Calculated properties

Calculations on hexagonal intermetallic BaAg2In [#194] with r²SCAN yield an unscreened Drude plasma energy of 4.70 eV, a minimum Drude plasma frequency over polarization directions of 2.40 eV, a lowest plasmon energy of 8.06 eV, a quasi-static Q_LSPR (−ε_1/ε_2) at 633 nm of 0.50, an absorptance averaged over the solar spectrum in the opaque limit of 38 % and a VLT (10 nm film) of 46 %.